Calculated properties

* Ca₃AsCl₃ (space group Pm-3m, No. 221): AM05 theoretical band gap 1.8 eV
* wurtzite AlSb (space group P6₃mc, No. 186): rev-vdW-DF2 theoretical band gap 1.0 eV; vs observed: AlSb (sphalerite, F-43m): band gap = 1.6 eV (298 K)
* Ag₂CsI₃ (space group Cmcm, No. 63): DFT-PBEsol theoretical band gap 2.2 eV
* PbTiO3 (space group R3m): GW (G0W0@LDA) theoretical band gap 3.6 eV